Simulation summary

formula, space group, method, lowest optical phonon at the zone centre (negative if imaginary) [cm⁻¹]
RuLaC, "P4/nmm, #129", PET-MAD-S 1.6 (machine-learned potential), 69.30